When NbV7B8 (C2) is calculated with GAM (remark: doubtful: it includes the strain energy of another functional's geometry), the energy of mixing from VB and NbB in the I41/amd structure is 35.20 meV/atom.